When an isolated neutral O–Fe atom pair (unrestricted formalism, lowest electronic state obtained) is calculated with scalar-relativistic r2SCAN, the ⟨S**2⟩ at r = 0.9 Å is 0.00, the ⟨S**2⟩ at r = 1 Å is 0.00, the ⟨S**2⟩ at r = 1.1 Å is 6.00, the ⟨S**2⟩ at r = 1.2 Å is 6.01, the ⟨S**2⟩ at r = 1.3 Å is 6.01 and the ⟨S**2⟩ at r = 1.4 Å is 6.01. We ran HSE06 + Boltzmann transport with a constant mean free path on C14 Laves phase CsNa$_{2}$ (DFT-r2SCAN optimised crystal structure) (remark: the same calculation in r2SCAN missed its lab check) and found that its ordinary low-field Hall coefficient R$_{H}$ for B ∥ a at 295 K (negative for electrons) is -10.8 ×10⁻¹⁰ m³/C, its ordinary weak-field Hall coefficient at 295 K with the field along the c axis (negative for electron-like carriers) is -0.254 ×10⁻¹⁰ m³/C and its ordinary ⟨R$_{H}$⟩ (295 K, B → 0, orientation average) is -7.28 ×10⁻¹⁰ m³/C. When cyclo-CH$_{2}$CH$_{2}$CHCHCH adsorbed on the Al/Sc-terminated Al$_{3}$Sc(111) surface is calculated with RPBE//rev-vdW-DF2 (remark: the same calculation in rev-vdW-DF2 missed its lab check), the formation energy relative to CH$_{4}$(g) and H$_{2}$(g) is 6.06 eV. We ran r2SCAN meta-GGA on RuAl (CsCl prototype) with Al replaced by Co at the Σ5 [001](310) STGB (boundary loaded with 3.55 solute atoms per nm²) and found that its minimum Co-Al distance is 2.40 Å, its minimum Co-Ru distance is 2.51 Å, its minimum Co-Co internuclear distance is 2.98 Å, its Bader charge on the cobalt solute is -0.14 e, its change in grain boundary normal expansion with respect to the clean boundary is -0.09 Å and its moment on the Co solute atom is 1.89 μB. When a free-standing (10-10) film of 2 cation layers cut from wurtzite (P63mc) AlN (bare) is calculated with LDA on r2SCAN+rVV10 geometries (remark: not checked against measurements; it may have no barrier to the lower form; only metastable), the γ$_{surf}$ (mean of both faces) is 2.31 J/m², the energy relative to bulk wurtzite (P63mc) is 1112.5 meV per cation and the unsigned vacuum potential jump ΔV$_{vac}$ between opposite faces is 0.00 eV. We ran PBEsol on r2SCAN geometries on a substitutional Li impurity in cubic Mo (molybdenum) (space group Im$\bar{3}$m, no. 229) (remark: not checked against measurements) and found that its solution energy of Li relative to bulk Li is 1.14 eV. When Sc in an interstitial position in diamond cubic silicon (space group Fd$\bar{3}$m, no. 227) (charge +1, spin 1, about C3v symmetry, nucleus: Sc with 10 Si at 2.50 to 2.82 Å, part of the defect and with the most spin) is calculated with r2SCAN on HSE06 geometries (remark: the ground state is unsure), the spin density integrated over the atom's Voronoi cell is 0.508 electrons. We ran one-shot HSE06 on r2SCAN+rVV10 orbitals and geometries on a freestanding (011)-oriented ZrO$_{2}$ thin film 8 cation layers thick, cut from the ferroelectric orthorhombic Pca2_1 phase (top and bottom surfaces each with 1 adsorbed H$_{2}$O per 38 Å² cell, polar direction c) (remark: the same calculation in r2SCAN+rVV10 missed its lab check; includes the effect of the field from its faces' net charge; it may have no barrier to the lower form; rough, as the bare film leaves this phase; only metastable) and found that its integral adsorption energy per H$_{2}$O, starting from the uncovered film (negative for exothermic uptake) is -0.789 eV. When 2,2,6,6-tetramethyl-3,5-heptanedione (enol) adsorbed on amorphous Al2O3 with 7.2 OH per nm² (molecular adsorption, coverage 0.45 nm⁻²) is calculated with r2SCAN+rVV10 (remark: one small patch, and a learned potential made the glass; the surface is metastable, as it has a lower form), the closest bonding distance of adsorbate O to surface Al is 1.89 Å, the minimum H···O distance of the O–H···O hydrogen bonds donated by the adsorbate is 1.74 Å, the maximum adsorption-induced O–H bond length change is -0.033 Å, the largest C-C bond length change upon adsorption is -0.014 Å and the maximum adsorption-induced C–O bond length change is 0.011 Å. We ran harmonic transition-state theory on RPBE//rev-vdW-DF2 on the reaction CCCCO* → CCC* + CO* on Ru(10-11) and found that its lg(k$_{fwd}$/s⁻¹) at 200 °C is 9.4, its lg(k$_{fwd}$/s⁻¹) at 300 °C is 10.1, its lg(k$_{fwd}$/s⁻¹) at 400 °C is 10.6 and its log10(k$_{rev}$/s⁻¹) at 300 °C, per site at unit coverages is 3.2. We ran B2GP-PLYP-D3(BJ)//ωB97X-D3(BJ) on the gas-phase dissociative ionization e⁻ + AlHBr2 → AlHBr + Br⁺ + 2 e⁻ (remark: not checked against measurements) and found that its 0 K thermochemical threshold energy is 15.94 eV. We ran PBE0-D3(BJ)/SMD//B3LYP-D4 with no outer waters and a literature proton hydration energy on the dissociation step [Ca(H$_{2}$PO$_{4}$)(H$_{2}$O)$_{7}$]⁺ = [Ca(HPO$_{4}$)(H$_{2}$O)$_{7}$] + H⁺ (aqueous) (ligand, in any protonation state: phosphate) (remark: the same calculation in ωB97M-V/SMD missed its lab check; the method's mean absolute error on like measurements is 4.1 log units) and found that its pKa (25 °C) is 7.4.